compound & system & functional & ZPE correction to the activation energy relative to the adsorbed state [eV] & zero-point vibrational energy (ZPVE) correction to the transition state energy with respect to the isolated reactants [eV] & zero-point correction to the co-adsorption energy of both molecules before reaction [eV] & change in zero-point energy from isolated reactants to isolated products [eV] \\
\hline
α-cristobalite SiO2(101) with 4.9 single silanols per nm² & reaction O-H* + Si(OEt)4 + MeNH2 → O-Si(OEt)3* + EtOH + MeNH2 (first ligand exchange), 1.63 nm² cell & r2SCAN+rVV10 & 0.02 & 0.10 & 0.09 & 0.00 \\